First-principles data

Task: estimate the TPSS result for a substitutional I impurity in trigonal Te (doped with 11.1% iodine).
Answer: computed HOMO-LUMO energy gap ΔE_HL 0.000 eV

Q: What does HSE03 give for a neutral In-on-P antisite (site 3 of 5) in InGa3AlP5 in R3m (40-atom cell)?
A: The computed HOMO-LUMO energy gap ΔE_HL is 0.000 eV.

Task: estimate the DFT-LDA result for a neutral Te self-interstitial in rhombohedral Sb₂SSeTe in R3m (simulation box of 35 atoms).
Answer: computed HOMO-LUMO energy gap ΔE_HL 0.108 eV

Task: estimate the HSE06 hybrid DFT result for tetragonal SnCSi₆ in P4̄2m (remark: doubtful: the step to a band edge, which was taken from another method's bands, may not hold here).
Answer: computed HOMO-LUMO energy gap ΔE_HL 0.000 eV

Q: What does PW91 give for a neutral Zn-on-Te antisite (site 5 of 6) in trigonal CdHgZn₄Te₆ in P3m1 (simulation box of 36 atoms)?
A: The computed HOMO-LUMO energy gap ΔE_HL is 0.177 eV.

Q: What does HSE03 give for substitutional In on the Zn site in tetragonal Mg₃Zn₂O₅ in I4/mmm (doped with 25% indium)?
A: The computed HOMO-LUMO energy gap ΔE_HL is 0.000 eV.

Task: estimate the DFT-LDA result for N substituting for Se (next to 3 W) in WMoSe4 in P-6m2 (1 in 16).
Answer: computed HOMO-LUMO energy gap ΔE_HL 0.000 eV

Task: estimate the DFT-LDA result for orthorhombic Ga₃AlN₂P₂ in Cmm2.
Answer: computed HOMO-LUMO energy gap ΔE_HL 0.000 eV

Q: What does PBE0@PBE give for C substituting for N in InYAl2N4 in P-42m (25% C)?
A: The computed HOMO-LUMO energy gap ΔE_HL is 2.204 eV, the net spin magnetisation per cell is 1 μ_B and the maximum site-projected spin moment is 0.228 μ_B.

Task: estimate the r2SCAN+D3(BJ)-ATM result for a neutral O vacancy (site 3 of 3) in CuV2O6 in P-1 (36-atom cell).
Answer: computed HOMO-LUMO energy gap ΔE_HL 0.000 eV

Task: estimate the DFT (PBEsol) result for triclinic Ga₄Al₄As₃Sb₅ in P1.
Answer: computed HOMO-LUMO energy gap ΔE_HL 0.029 eV

Q: What does r2SCAN0 give for substitutional N on the O site (site 2 of 7) in orthorhombic La₂Ti₂O₇ in Cmc2₁ (doped with 7.14% nitrogen)?
A: The computed HOMO-LUMO energy gap ΔE_HL is 3.067 eV, the net spin magnetisation per cell is 1 μ_B and the maximum site-projected spin moment is 0.627 μ_B.

Q: What does PBE+D3(BJ) give for a neutral In vacancy in rhombohedral InGaPAs in R3m (simulation box of 28 atoms)?
A: The computed HOMO-LUMO energy gap ΔE_HL is 0.000 eV.

Task: estimate the DFT (PBE) result for substitutional Ge on the P site in orthorhombic GaAlPSb in I2₁2₁2₁ (doped with 25% germanium).
Answer: computed HOMO-LUMO energy gap ΔE_HL 0.000 eV

Task: estimate the DFT (PBEsol) result for Cd substituting for Au (2-fold site) in Au2P3 in C2/m (1 in 12).
Answer: computed HOMO-LUMO energy gap ΔE_HL 0.000 eV

Task: estimate the r2SCAN meta-GGA result for substitutional Bi on the Te site (site 1 of 3) in trigonal Cd₄SeTe₃ in P3m1 (site fraction 1/12) (remark: doubtful: the moment doesn't fit the electron count, so bands are partly filled on this k-mesh).
Answer: computed HOMO-LUMO energy gap ΔE_HL 0.000 eV

Q: What does rev-vdW-DF2 give for 4H-Ge in P63/mmc?
A: The computed HOMO-LUMO energy gap ΔE_HL is 0.000 eV.

Q: What does DFT (PBE) give for substitutional As on the P site (site 4 of 4) in trigonal Ga₃P₂Sb in P3m1 (site fraction 1/12) (remark: doubtful)?
A: The computed HOMO-LUMO energy gap ΔE_HL is 0.000 eV.

Task: estimate the DFT (PBE) result for rhombohedral In₃GaAlN₅ in R3m.
Answer: computed HOMO-LUMO energy gap ΔE_HL 0.085 eV

Task: estimate the B3LYP result for a neutral W-on-S antisite in WSSe in P-6m2 (24-atom cell).
Answer: computed HOMO-LUMO energy gap ΔE_HL 1.044 eV, net spin magnetisation per cell 2 μ_B and maximum site-projected spin moment 1.678 μ_B

Q: What does MS2 give for neutral C at an interstitial site in Si-XII (simulation box of 32 atoms)?
A: The computed HOMO-LUMO energy gap ΔE_HL is 0.018 eV.

Task: estimate the rev-vdW-DF2 result for a substitutional B impurity in rhombohedral graphite (C) (doped with 2% boron).
Answer: computed HOMO-LUMO energy gap ΔE_HL 0.000 eV

Q: What does HSE06 hybrid DFT give for substitutional N on the O site in wurtzite MgO (doped with 4.17% nitrogen)?
A: The computed HOMO-LUMO energy gap ΔE_HL is 2.672 eV, the net spin magnetisation per cell is 1 μ_B and the maximum site-projected spin moment is 0.536 μ_B.

Q: What does HSE06 hybrid DFT give for substitutional In on the Pb site in orthorhombic PbTiO₃ in Cmm2 (doped with 25% indium and biaxially strained by +1% in the (110) plane)?
A: The computed HOMO-LUMO energy gap ΔE_HL is 1.165 eV, the net spin magnetisation per cell is 0.999 μ_B and the maximum site-projected spin moment is 0.458 μ_B.